DFT results

bare Cu(111), surface Cu atom (bonded to 9 Cu, and to Cl of the adsorbate; 0.2 Å above the adsorbate-free surface's top heavy atom; one of 3 alike) beside intact adsorbed InCl3, coverage 1.14 per nm² by r2SCAN on r2SCAN+rVV10 geometries (remark: at best metastable, as a reacted form is lower) => Cu Bader charge (ground state) 0.14 e, Bader charge on Cu in the core-hole state, including the charge of the hole 0.64 e